Calculated properties

Calculations on initially bare InP(110), after adsorbing 4.1 Cl per nm² (1.47 nm² cell) with r²SCAN+rVV10 (remark: a rebuilt layer, which a real surface needn't reach; from a provisional projection) yield an avg. ICOHP (In–P back bonds, intact), before modification, surface In binding 1 added Cl of -4.67 eV and a mean ICOHP of remaining indium–phosphorus back bonds after the modification at surface In attached to 1 added Cl of -4.33 eV.